First-principles data

According to DFT-PBEsol, Li2YSbTe2Se2 (P2/m) (remark: doubtful: the cell and its end members may not have kept one structure) has a Li2YSbTe4–Li2YSbSe4 mixing energy (P2/m endmembers as reference) of 45.44 meV/atom.